| Formula | Symmetry | Case | Functional | Remark | Result |
|---|---|---|---|---|---|
| hydroxylated α-cristobalite SiO2(101) with 4.9 single silanols per nm² | - | reaction O-AlMe2* + N2H4 → O-AlMe(NHNH2)* + CH4 (co-reactant's ligand exchange; following O-H* + AlMe3 → O-AlMe2* + CH4; the grafted Al is bonded to one O and one OH of the surface), 1.63 nm² cell | r²SCAN+rVV10 | not checked against measurements | pre-reaction adsorption energy, negative when bound -1.11 eV; overall reaction energy at the best site found, separated reactants to separated products -1.49 eV; E(adsorbed products) − E(separated reactants), before desorption -0.75 eV |
| a shorted capacitor of wurtzite GaN (0001) between N-ended HfN(111) electrodes | - | 8 cation planes thick, rock-salt HfN strained to fit the film, abrupt single-domain model | r²SCAN+rVV10 | the same calculation in HSE06 missed its lab check; an electrode reconstructed; sensitive to the k-mesh; a band edge is near the Fermi level in r2SCAN+rVV10, so carriers may spill into the film; in GaN, electron barriers came out too high and hole barriers too low | n-type Schottky barrier with polarisation pointing away from the interface 0.03 eV; electron barrier height for polarization directed toward the interface 0.41 eV; hole barrier height for polarization directed away from the interface 2.28 eV; E_F − E_V at the interface that the polarisation points towards 1.90 eV |
| reaction BC* → B* + C* on Ru/Si-terminated CsCl-type RuSi(110) | - | - | harmonic transition-state theory on r²SCAN+rVV10//rev-vdW-DF2 | the same calculation in rev-vdW-DF2 missed its lab check on barriers | 300 °C reverse rate constant per site at unit coverages, log10(k/s⁻¹) 7.2 |
| 2H-MoSe2 (P63/mmc) with Br on 6.25% of the Se sites (2.0×10²¹ cm⁻³) | - | bulk layered crystal, periodic array of neutral dopants, at the undoped r2SCAN+rVV10 lattice, no spin-orbit coupling | r²SCAN on r²SCAN+rVV10 geometries | not checked against measurements | proportion of the CBM wavefunction residing on Br 3.9 %; difference in conduction band edge energy between spin channels (minority minus majority) 0.141 eV |
| copper dialuminide | I4/mcm | bound H–vacancy pair, with the vacancy on the Al site,, H next to 2 Al | PBEsol on rescaled r²SCAN geometries | not checked against measurements | E_b of interstitial H to the vacancy (no ZPE, E_b > 0 for attraction) 0.23 eV; energy released when the vacancy captures an interstitial H atom (positive if exothermic, with r²SCAN zero-point correction) 0.23 eV |
| adatom of O on free-standing monolayer ZrNCl (β) | - | - | DFT-HSE06 | the same atoms are lower as another defect; such sites, shapes and spins missed their lab check | net magnetic moment from spin at q = 0 0.0 μB; minimum O–Cl distance for defect charge 0 1.61 Å; perpendicular height of the O atom above the sheet's outermost atomic plane for q = 0 0.21 Å; Bader net charge on oxygen in charge state 0 -0.85 e; net magnetic moment from spin at q = -1 1 μB; minimum O–Zr distance for defect charge -1 1.96 Å |
| wurtzite zinc oxide | P63mc | interstitial N atom (N_i), in its lowest form at each charge | DFT-HSE06 | not checked against measurements | algebraically smallest eigenvalue of P_ij, the elastic dipole tensor, in the 0 charge state (positive if the crystal expands) 9.8 eV; intermediate eigenvalue of the elastic dipole tensor in charge state 0 (positive for lattice expansion) 10.0 eV; highest principal component of the elastic dipole tensor, P_max (charge state 0, positive for expansion of the host) 13.1 eV |
| vapor-phase elimination of atomic H from WH2F4 to give WHF4 | - | - | B2GP-PLYP-D3(BJ)//ωB97X-D3(BJ) | not checked against measurements | bond dissociation energy D_0 2.04 eV |